First-principles data

According to hybrid DFT (HSE06), the (100) Ga$_{2}$BN$_{2}$P surface (Imm2) (4.8-Å-thick slab) has an ionization energy of 5.8 eV. According to hybrid DFT (HSE06), the (100) AgCd$_{2}$GaS$_{4}$ surface (I$\bar{4}$2m) (8.6-Å-thick slab) has an ionization energy of 6.9 eV. According to rev-vdW-DF2, the neutral Ta vacancy (VTa) (site 3 of 3) in Ta$_{3}$MoAs$_{3}$P (Cm) (24-atom supercell) has a density of states within about 0.4 eV of the Fermi level of 0.368 states/eV per atom. At the rigid-ion Morse (force field) level, the (100) surface of TiGeO4 (C2/m) (9.3 Å film) shows a surface energy of 1.4 J/m2. At the hybrid DFT (HSE06) level, H replacing N (HN) (site 1 of 2) in Ta$_{3}$CN$_{2}$ (P$\bar{6}$m2) (1 out of 16) (remark: doubtful: it includes the strain energy of another functional's geometry) shows a substitution energy of 3.9 eV. At the MS0 level, In replacing Cu (InCu) in 2H-CuAlO$_{2}$ (1 out of 8) (remark: doubtful: it includes the strain energy of another functional's geometry) shows a substitution energy of 0.9 eV. According to WC, the (110) Co$_{5}$Pd surface (P4/mmm) (7.2-Å-thick slab) has a density of states within about 0.2 eV of the Fermi level of 1.230 states/eV per atom, a spin polarisation near the Fermi level of -76.41 % and a largest spin moment on one atom of 1.905 μB. At the mBEEF level, Mg3LaY2Ir3 (Amm2) (remark: doubtful: it includes the strain energy of another functional's geometry) shows an energy of formation of -0.7 eV/atom. At the DFT (PBEsol) level, N replacing O (NO) (next to 1 Bi) in KBa$_{2}$BiO$_{5}$ (Immm) (1 out of 20) shows a net spin moment of the cell of 1 μB and a largest spin moment on one atom of 0.680 μB. According to HISS, Co replacing Rh (CoRh) in Y$_{3}$IrRhPtZn$_{3}$ (P3) (1 out of 6) has a density of states within about 0.4 eV of the Fermi level of 0.439 states/eV per atom. At the DFT (r2SCAN) level, a neutral O vacancy (site 1 of 6) in HfTi2O6 (P1) (36-atom cell, from the pure elements) shows a defect formation energy of 5.3 eV. According to r2SCAN+SOC, the neutral C vacancy (VC) in Ti$_{5}$NbCN$_{5}$ (P3m1) (48-atom supercell) has a density of states within about 0.4 eV of the Fermi level of 0.384 states/eV per atom.